DFT results

crystal & system & theory & remark & H dissociation energy to an interstitial site 2.3 Å into a-SiO$_{2}$, E$_{F}$ at the Si CBM (positive if bound) [eV] \\
\hline
O vacancy with added H near the SiO$_{2}$/Si(001) interface & 1.1 Å from interface 1 on the amorphous SiO$_{2}$ side & HSE06 & one site in one model; the defect moves or rebonds away from this site; not checked against measurements & 0.09 \\